DFT results

## orthorhombic CrVRbO6 (Imma, No. 74), P = 4 GPa
LDA results
longest O–neighbour distance in the first coordination sphere: 1.816 Å
ΔV/V: -2.719 %

## ZnSiO3 (Imm2), -1% biaxial strain in the (010) plane
PBEsol results
longest O–neighbour distance in the first coordination sphere: 2.031 Å
out-of-plane strain normal to (010): 0.660 %

## monoclinic ordered Cd0.5Zn0.5O (Cm, No. 8), ε_[010] = +1%, uniaxial
PBE results
longest O–neighbour distance in the first coordination sphere: 2.226 Å
mean strain normal to the load axis: -0.366 %

## orthorhombic Hf2YLaO7 (Imma, No. 74), (100) in-plane biaxial strain of +1%
PBEsol results
longest O–neighbour distance in the first coordination sphere: 2.360 Å
out-of-plane strain normal to (100): -0.751 %

## orthorhombic ordered Sn0.5Ge0.5O2 (Cmmm, No. 65), ε_[010] = +0.75%, uniaxial
PBE results
longest O–neighbour distance in the first coordination sphere: 2.125 Å
mean strain normal to the load axis: -0.054 %

## SiO2 (Pna21)
PBE results
longest O–neighbour distance in the first coordination sphere: 1.626 Å

## orthorhombic GaFe2O4 (Imma, No. 74)
PBE results
longest O–neighbour distance in the first coordination sphere: 2.070 Å

## orthorhombic SnTiBa2O6 (Amm2, No. 38), ε_[001] = +0.8%, uniaxial
PBEsol results
longest O–neighbour distance in the first coordination sphere: 2.083 Å
mean strain normal to the load axis: -0.142 %

## monoclinic ordered Sn0.5Si0.5O2 (P2_1/c, No. 14), (001) in-plane biaxial strain of +1.2%
r2SCAN results
longest O–neighbour distance in the first coordination sphere: 2.089 Å
out-of-plane strain normal to (001): -0.731 %

## NbWO4 (Pmn21), +3.6% biaxial strain in the (001) plane
PBE results
longest O–neighbour distance in the first coordination sphere: 2.108 Å
out-of-plane strain normal to (001): -4.381 %

## H2SeO3 (P1), at 2 GPa
r2SCAN+D3(BJ) results
longest O–neighbour distance in the first coordination sphere: 1.715 Å
ΔV/V: -7.712 %

## HfZrO4 (Pc), -0.8% biaxial strain in the (001) plane
r2SCAN results
longest O–neighbour distance in the first coordination sphere: 2.247 Å
out-of-plane strain normal to (001): 0.538 %

## orthorhombic NbTiO4 (Pmn2_1, No. 31), (100) in-plane biaxial strain of -2.4%
PBEsol results
longest O–neighbour distance in the first coordination sphere: 2.043 Å
out-of-plane strain normal to (100): 2.170 %

## Ba2CaTi3O9 (Amm2), +1.5% biaxial strain in the (001) plane
PBE results
longest O–neighbour distance in the first coordination sphere: 2.019 Å
out-of-plane strain normal to (001): -0.893 %

## monoclinic Zn5CdO6 (Cm, No. 8), (010) in-plane biaxial strain of -3%
PBE results
longest O–neighbour distance in the first coordination sphere: 2.187 Å
out-of-plane strain normal to (010): 3.552 %

## Tl2TaNbS5O (Pmmm), at 1 GPa
PBEsol results
longest O–neighbour distance in the first coordination sphere: 2.208 Å
ΔV/V: -0.992 %

## monoclinic TiSc2SiO7 (Cm, No. 8), (001) in-plane biaxial strain of -2.4%
PBE results
longest O–neighbour distance in the first coordination sphere: 2.092 Å
out-of-plane strain normal to (001): 2.518 %

## monoclinic TiO, (001) in-plane biaxial strain of +1%
r2SCAN results
longest O–neighbour distance in the first coordination sphere: 2.141 Å
out-of-plane strain normal to (001): -0.721 %

## monoclinic Al3As2PO12 (C2, No. 5), ε_[001] = +1.6%, uniaxial
PBE results
longest O–neighbour distance in the first coordination sphere: 1.771 Å
mean strain normal to the load axis: -0.348 %

## SnSi3O8 (Cmmm), -1% biaxial strain in the (001) plane
PBE results
longest O–neighbour distance in the first coordination sphere: 2.174 Å
out-of-plane strain normal to (001): 0.587 %

## V2NbMoO8 (Cmmm), -2% biaxial strain in the (100) plane
PBE results
longest O–neighbour distance in the first coordination sphere: 2.015 Å
out-of-plane strain normal to (100): 0.684 %

## monoclinic Zr2BiKO6 (C2/m, No. 12), (010) in-plane biaxial strain of -0.75%
PBE results
longest O–neighbour distance in the first coordination sphere: 2.111 Å
out-of-plane strain normal to (010): 0.526 %

## monoclinic ordered Ge0.5Si0.5O2 (P2_1, No. 4), ε_[100] = +3%, uniaxial
PBE results
longest O–neighbour distance in the first coordination sphere: 1.768 Å
mean strain normal to the load axis: -0.123 %

## TaNbO4 (Cmmm)
PBEsol results
longest O–neighbour distance in the first coordination sphere: 2.069 Å